Calculated properties

At the DFT (r2SCAN) level, CsSc21B24Sb6N6 [P-62m, #189] shows a formation energy of -1.07 eV per atom.
At the hybrid DFT (HSE06) level, Li4SrSi2S2 [P-3m1, #164] shows a computed lowest direct bandgap of 2.13 eV and a computed E_g^SOC of 1.34 eV.
At the DFT (r2SCAN) level, Ca4Ni3O10 [Pbca, #61] shows a formation energy of -2.05 eV per atom.
According to DFT (r2SCAN), Rb6Cu3MnTa2Se4S8 [Fddd, #70] has a formation energy of -1.14 eV per atom.
At the G0W0@r2SCAN (with r2SCAN's spin-orbit coupling added) level, NaAlTe2 [R3] shows a computed direct bandgap E_g,dir (G0W0 with SOC) of 3.54 eV and a computed energy of the minimum direct gap above E_g in G₀W₀ with SO coupling of 0.00 eV.
According to DFT (r2SCAN), the (0 1 1) face of HfZrO4 [P2_12_12_1, #19] has a specific surface energy of 1.45 J/m².
At the hybrid DFT (HSE06) level, KBa5(BO3)3Te [I4/mcm, #140] shows a V/N of 18.6 Å3/atom.
According to G0W0 with the Bethe-Salpeter equation (from r2SCAN), Hf7TiO16 [P-1, #2] has a computed optical band gap (G0W0-BSE) of 3.92 eV and a computed exciton binding energy included in the optical gap of 1.03 eV.